1. aqueous-phase [Bi(C4H3O6)(H2O)3], roughly octahedral, singlet, ligand bound by 1 alcohol O and 2 carboxyl O, protonated at alcohol O; ligand, in any protonation state: L-tartrate: B3LYP-D4/C-PCM with no outer waters bond length from Bi to the ligand's alcohol O 2.166 Å, shortest distance from Bi to a coordinated carboxyl O atom 2.295 Å, longest Bi–O(carboxyl) bond length 2.307 Å, length of the shortest Bi–OH₂ bond 2.570 Å, longest Bi–water bond distance 2.706 Å